{"compound": "reaction RhO(MeCp)* → Rh(MeCp)* + O* on Rh(100)", "method": "rev-vdW-DF2", "stretched Rh-O bond length in the TS geometry (bond breaking) [Å]": 2.79, "modulus of the imaginary harmonic frequency of the transition structure on a rigid slab [1/cm]": 53, "net atomic Bader charges summed over the adsorbate in the transition state [e]": -0.91, "zero-point energy correction to the forward activation energy [eV]": -0.03}